Calculated properties

amorphous Al2O3 with 7.2 OH/nm², Mo(CO)6 adsorbed on a full inhibitor layer of acetylacetone (enol) (bound by Hacac + OH* → C5H7O2* + H2O; 3.6 per nm²), less one molecule per cell,, supercell area 1.11 nm², p_gas = 10 Pa by transition-state theory on r²SCAN+rVV10 (remark: not checked against measurements; one patch of a glass that a learned potential made; the slab has a lower form; with estimated vibrations) → log10 of the equilibrium site occupancy (fraction of sites) by the intact molecule at 250 °C, neglecting reactions -8.5
hydrogen-covered Si(001)-(2×1) surface, apart from the reaction site, with one antimony atom in the nearest equivalent top-layer site that has no bond to the reaction site, reaction SiH2Cl2(g) → SiH2Cl* + Cl* (dissociative adsorption) at the two atoms of one dimer (bare Si and bare Si), Sb not H-terminated, 2.36 nm² slab cell by transition-state theory on rev-vdW-DF2//r²SCAN+rVV10 (remark: r2SCAN+rVV10 missed its lab check on barriers) → log10(rate/s⁻¹) per free site from the gas at 1 Torr, 400 °C 3.1, log10(rate/s⁻¹) per free site from the gas at 1 Torr, 600 °C 2.7, log10(rate/s⁻¹) per free site from the gas at 1 Torr, 800 °C 2.5, log10(rate/s⁻¹) per free site from the gas at 1 Torr, 1000 °C 2.4, log10 of the rate constant in s⁻¹ from the adsorbed state at 400 °C 11.3, log10 of the rate constant in s⁻¹ from the adsorbed state at 600 °C 11.4
amorphous Ga-Zn oxide (Ga:Zn = 1:1), O atom (neighbours Ga at 1.87 Å (which has 4 O), Ga at 1.89 Å (3 O), Ga at 1.93 Å (4 O); 2.81 Å from the defect) at an O vacancy (charge +1; the missing O was bonded to 2 Ga and 1 Zn; nearest metals Ga at 1.8 Å, Zn at 2.1 Å, Ga at 2.6 Å, Zn at 3.2 Å and Ga at 3.5 Å) by DFT-r2SCAN (remark: not checked against measurements; a learned potential made the glass; this form is never the stable one in HSE06) → ¹⁷O isotropic hyperfine coupling constant -59.5 MHz, ¹⁷O hyperfine coupling Axx (smallest-magnitude principal value) -51.1 MHz, ¹⁷O hyperfine tensor eigenvalue of second-largest magnitude -51.4 MHz, largest-magnitude principal component of the oxygen-17 hyperfine interaction -76.2 MHz
CH3C(O)CHC(CH2)O* dissociation to CH3C(O)CHCCH2* + O* on the Al3Sc(111) surface exposing both Al and Sc by RPBE//rev-vdW-DF2 (remark: not checked against measurements) → ΔE_rxn (species adsorbed separately) -1.26 eV
gas-phase dissociative electron attachment e⁻ + ZnEt2(NH3) → ZnEt(NH3) + C2H5⁻ by ωB97M-V//ωB97X-D3(BJ) (remark: not checked against measurements) → 0 K thermochemical threshold energy 3.15 eV
H-covered (0001) face of 4H-SiC, reaction AlCH3(g) + H* → AlH(CH3)* (insertion in a surface bond) at a surface Si atom, 0.98 nm² supercell by RPBE//r²SCAN+rVV10 (remark: not checked against measurements) → barrier height referenced to the adsorbed state 0.63 eV, transition-state energy relative to the separated reactants 0.73 eV, ΔE‡_rev (referenced to an intermediate) 1.54 eV, effective energy barrier (largest climb from any state to any later state on the path) 0.73 eV
aqueous-phase reaction of OH⁻ and N(CH3)4⁺ with the silicon cluster model SiH2(SiH3)-SiH3 that breaks the Si–Si bond, 3 additional explicit water molecules, 1 M preassociated etchant, associative pathway by ωB97M-V/SMD//B3LYP-D4 (remark: this method missed its lab check; no saddle was found, so a constrained structure stands in for it) → TS2 electronic energy referenced to the free reactants (Si-Si bond-breaking step) -12.8 kJ/mol
Al/Ni-terminated (110) face of NiAl with one scandium atom substituted at a top-layer aluminum site by rev-vdW-DF2 (remark: this method missed its lab check on pure metals) → Sc_Al defect formation energy with chemical potentials from solid Sc and solid Al -0.26 eV, solute segregation energy (zero at the corresponding site 4.2 Å deep, negative where this site is more stable) -0.73 eV